Mo (110), bare, reaction MoO2Cl2 → MoO2Cl* + Cl* at a full inhibitor layer of benzenethiol (bound by PhSH → C6H5* + S* + ½ H2; 2.0 per nm²), 1.54 nm² surface unit cell, gas-phase pressure of 10 Pa by transition-state theory on r2SCAN+rVV10 (remark: not checked against measurements; an upper limit; other bonds change too; with estimated vibrations) → log10(r_net / s⁻¹) per site at 250 °C, competing reactions neglected 4.2, log10(r_net / s⁻¹) per site at 400 °C, competing reactions neglected 4.2, log10(r_net / s⁻¹) per site at 550 °C, competing reactions neglected 4.1
a-Si3N4 with 4.3 NH2/nm² and 4.3 NH/nm², reaction Mo(CO)6 → MoC6O6(NH2)* (in which the surface's Si-N bond parts, with what it took from the surface in brackets) at a full inhibitor layer of pivalic acid (bound by tBuCOOH + NH2* → C5H9O2* + NH3; 3.4 per nm²), 1.16 nm² surface unit cell, gas-phase pressure of 10 Pa by transition-state theory on optB88-vdW//r2SCAN+rVV10 (remark: not checked against measurements; from a constrained structure, not a true saddle; its edge-sharing tetrahedra may be unusually reactive; one patch of a glass that a learned potential made; the final products' energy is unknown; the slab has a lower form; with estimated vibrations) → log10(r_net / s⁻¹) per site at 150 °C, competing reactions neglected -58.0, log10(r_net / s⁻¹) per site at 250 °C, competing reactions neglected -47.0, log10(r_net / s⁻¹) per site at 350 °C, competing reactions neglected -39.5
amorphous Al2O3 film surface with an areal OH density of 7.2/nm², reaction O-H* + Mo(MeCp)(CO)2(NO) → O-Mo(CO)2(NO)* + MeCpH (Mo(MeCp)(CO)2(NO) = dicarbonyl(methylcyclopentadienyl)(nitrosyl)molybdenum) at a full inhibitor layer of acetylacetone (enol) (bound by Hacac + OH* → C5H7O2* + H2O; 3.6 per nm²), less one molecule per cell,, 1.11 nm² surface unit cell, gas-phase pressure of 10 Pa by transition-state theory on HSE06-D3(BJ)//r2SCAN+rVV10 (remark: not checked against measurements; one patch of a glass that a learned potential made; the slab has a lower form; with estimated vibrations) → log10(r_net / s⁻¹) per site at 150 °C, competing reactions neglected -18.7, log10(r_net / s⁻¹) per site at 250 °C, competing reactions neglected -15.5, log10(r_net / s⁻¹) per site at 350 °C, competing reactions neglected -13.4
amorphous SiO2 film surface with an areal OH density of 4.1/nm², reaction [C8H10O2Si]H* + RuO4 → [C8H10O2Si]ORuO2(OH)* at a full inhibitor layer of trimethoxy(phenyl)silane (bound by SiPh(OMe)3 + H* → SiC8H11O2* + CH4O; 2.1 per nm²), 1.45 nm² surface unit cell, gas-phase pressure of 10 Pa by transition-state theory on r2SCAN+rVV10 (remark: not checked against measurements; one patch of a glass that a learned potential made; the slab has a lower form; with estimated vibrations) → log10(r_net / s⁻¹) per site at 150 °C, competing reactions neglected -2.5, log10(r_net / s⁻¹) per site at 250 °C, competing reactions neglected -2.1, log10(r_net / s⁻¹) per site at 350 °C, competing reactions neglected -1.8
amorphous HfO2 film surface with an areal OH density of 6.7/nm², reaction HfCl4 → HfCl3* + Cl* at a full inhibitor layer of bis(dimethylamino)dimethylsilane (bound by SiMe2(NMe2)2 + H* → SiC4H12N* + C2H7N; 1.7 per nm²), less one molecule per cell,, 1.19 nm² surface unit cell, gas-phase pressure of 10 Pa by transition-state theory on ωB97M-V//r2SCAN+rVV10 (remark: not checked against measurements; one patch of a glass that a learned potential made; the product can fall back, so it assumes a further step that takes 1 s; with estimated vibrations) → log10(r_net / s⁻¹) per site at 150 °C, competing reactions neglected 2.1, log10(r_net / s⁻¹) per site at 250 °C, competing reactions neglected 1.9, log10(r_net / s⁻¹) per site at 350 °C, competing reactions neglected 1.7
bare Ru(0001), reaction [C6H5N]H* + HfCp(NMe2)3 → [C6H5N]Hf(C5H5)(NMe2)2* + HNMe2 (HfCp(NMe2)3 = (cyclopentadienyl)tris(dimethylamido)hafnium) at a full inhibitor layer of aniline (bound by aniline → C6H6N* + ½ H2; 1.9 per nm²), 1.57 nm² cell, gas at 10 Pa by transition-state theory on r2SCAN+rVV10 (remark: not checked against measurements; with estimated vibrations) → log10(r_net / s⁻¹) per site at 150 °C, competing reactions neglected -1.0, log10(r_net / s⁻¹) per site at 250 °C, competing reactions neglected -2.1, log10(r_net / s⁻¹) per site at 350 °C, competing reactions neglected -2.9
W (110), bare, reaction SiH2(NEt2)2 → SiH(NEt2)2* + H* (SiH2(NEt2)2 = bis(diethylamino)silane) at a full inhibitor layer of butanethiol (bound by BuSH → C4H9* + S* + ½ H2; 2.7 per nm²), less one molecule per cell,, 1.48 nm² surface unit cell, gas-phase pressure of 10 Pa by transition-state theory on optB88-vdW//r2SCAN+rVV10 (remark: not checked against measurements; an unconfirmed saddle; assumes that the H is carried off; with estimated vibrations) → log10(r_net / s⁻¹) per site at 150 °C, competing reactions neglected 4.3, log10(r_net / s⁻¹) per site at 250 °C, competing reactions neglected 4.2, log10(r_net / s⁻¹) per site at 350 °C, competing reactions neglected 4.2